DFT-r2SCAN predicts that Cu substituting for Ti in Ti2Rh in I4/mmm (1 in 18) has a lattice constant a of 3.037 Å, a lattice constant c of 9.813 Å, a mean distance from the doped site to its 14 nearest neighbours of 2.886 Å and a change in volume per atom of -0.778 %.

DFT-r2SCAN predicts that oxygen at the chlorine position (OCl) in ClK (x_O = 12.5%) has a lattice constant a of 6.211 Å, a mean distance from the doped site to its 6 nearest neighbours of 2.990 Å and a change in volume per atom of -3.744 %.

DFT-r2SCAN predicts that GaIn6P7 in P1, triclinic has a lattice constant a of 5.840 Å, a lattice constant b of 7.148 Å and a lattice constant c of 9.235 Å.

DFT-PBEsol predicts that a (0001)-oriented slab of NbNi3 (with a thickness of about 13 Å) has a lattice constant a of 5.079 Å, a mean distance to the nearest neighbour of 2.504 Å and a height between the outermost atoms of 10.67 Å.

DFT-PBEsol gives manganese at the cobalt position (MnCo) (site 1 of 2) in CoMg in Fd-3m, cubic (sublattice concentration 1/12) (remark: doubtful) a lattice constant a of 11.19 Å, a mean distance from the doped site to its 6 nearest neighbours of 2.370 Å and a change in volume per atom of -0.510 %.

DFT-r2SCAN gives iron at the molybdenum position (FeMo) in MoN in P3m1, trigonal (sublattice concentration 1/18) a lattice constant a of 2.859 Å, a lattice constant c of 2.833 Å, a mean distance from the doped site to its 6 nearest neighbours of 2.206 Å and a change in volume per atom of -0.493 %.

DFT-r2SCAN gives rock-salt ThN in Fm-3m a lattice constant a of 5.169 Å, a density of 11.83 g/cm³, a mean distance to the nearest neighbour of 2.584 Å and a shortest distance between two atoms of 2.584 Å. When it is measured, a = 5.16 Å (NaCl type) and the density is 11.9 g/cm³.

DFT-HSE06 gives GeO8P2Sr in C2/c, monoclinic a lattice constant a of 16.41 Å, a lattice constant b of 5.065 Å and a lattice constant c of 7.946 Å.

DFT-PBEsol predicts that Au6InPd in Fmmm, orthorhombic has a lattice constant a of 5.700 Å, a lattice constant b of 5.709 Å, a lattice constant c of 16.77 Å, a density of 17.08 g/cm³, a mean distance to the nearest neighbour of 2.850 Å and a mean distance from In to its 12 nearest neighbours of 2.884 Å.

DFT-r2SCAN predicts that cobalt at the copper position (CoCu) in CuAu-ordered AlCuS2 (sublattice concentration 1/16) has a lattice constant a of 3.706 Å, a lattice constant c of 5.332 Å, a mean distance from the doped site to its 4 nearest neighbours of 2.276 Å and a change in volume per atom of -0.032 %.

DFT-r2SCAN gives Bi substituting for Mn in MnCr2SnO6 in R3 (1 in 4) a lattice constant a of 5.237 Å, a lattice constant c of 13.88 Å, a mean distance from the doped site to its 6 nearest neighbours of 2.337 Å and a change in volume per atom of 3.093 %.

DFT-r2SCAN gives Cd substituting for Al in Zr6AlC4 in P21/m (1 in 4) a lattice constant a of 3.392 Å, a lattice constant b of 17.81 Å, a lattice constant c of 5.889 Å, a mean distance from the doped site to its 6 nearest neighbours of 2.858 Å and a change in volume per atom of 0.557 %.

DFT-r2SCAN gives W substituting for Cu in CuPN2 in I-42d (1 in 8) a lattice constant a of 4.478 Å, a lattice constant c of 7.756 Å, a mean distance from the doped site to its 4 nearest neighbours of 2.114 Å and a change in volume per atom of 1.609 %.

DFT-r2SCAN predicts that HfNb2N in P4/nmm has a lattice constant a of 3.276 Å, a lattice constant c of 11.24 Å, a density of 10.41 g/cm³, a mean distance to the nearest neighbour of 2.329 Å and a shortest distance between two atoms of 2.171 Å.

DFT-PBEsol gives Cd2SSe in P-1, triclinic a lattice constant a of 3.895 Å, a lattice constant b of 7.793 Å and a lattice constant c of 8.729 Å.

DFT-r2SCAN predicts that Hf substituting for Yb in YbPdTl in P31m (1 in 9) (remark: doubtful) has a lattice constant a of 7.785 Å.